Computed values

compound	space group	system	theory	remark	result	measured
InGa	Pm-3m	(110) surface, 10.0 Å film	LDA (VWN)	-	density of states within about 0.2 eV of the Fermi level 0.463 states/eV per atom	-
SbVS₄	P6̄m2, hexagonal	Pb_{Sb}, 1 in 4	LDA	-	density of states within about 0.4 eV of the Fermi level 0.620 states/eV per atom; spin polarisation near the Fermi level -5.74 %; largest spin moment on one atom 0.267 μB	-
InGaO₃	R3c, rhombohedral	-	r²SCAN	-	shear modulus (Hill average) 81.55 GPa; Young's modulus (Hill average) 213.5 GPa; elastic constant C11 347.2 GPa; elastic constant C12 167.3 GPa; elastic constant C13 108.0 GPa; elastic constant C33 254.3 GPa	-
HfZrO₄	Pc, monoclinic	Ti_{Zr}, 1 in 4	GGA-PBEsol	-	substitution energy 1.54 eV	-
Ta₂O₅	Pmmn, orthorhombic	(010)-oriented surface, 13.0 Å film	LDA	doubtful: it includes the strain energy of another functional's geometry	surface energy 1.02 J/m²	-
Sc3AlInN5	Imm2	-	GGA-PBEsol	doubtful	mean electron mass 0.39 electron masses	-
Cr₄MoW₃N₈	P3̄m1, trigonal	-	GGA-PBE	doubtful	volume 9.2 Å³ per atom	-
1T-HfSe₂	-	2D slab, 3 layers	SevenNet-l3i5+D3(BJ) (machine-learned potential)	-	cleavage energy 0.44 J/m²	-
GaBNSb	R3m	neutral B vacancy, 28-atom cell	rev-vdW-DF2	-	mean outward shift of the defect site's first shell of neighbours 0.136 Å; largest shift of a host atom 0.189 Å	-
RbLaAu₄O₈	I4̄, tetragonal	Auᵢ⁰, 28-atom cell	LDA	doubtful	net spin moment of the cell 0.006 μB; largest spin moment on one atom 0.001 μB	-
Nb	-	(001)-oriented surface, 11.6 Å film	revPBE	doubtful: it includes the strain energy of another functional's geometry	surface energy 2.26 J/m²	Nb (Im-3m): mean surface energy 2.1 J/m² (high temperature, near melting point)
FeIrMn₂	Fm3̄m, cubic	Ir_{Fe}⁰, 32-atom cell, from the pure elements	LAK	doubtful: it includes the strain energy of another functional's geometry	defect formation energy -1.42 eV	-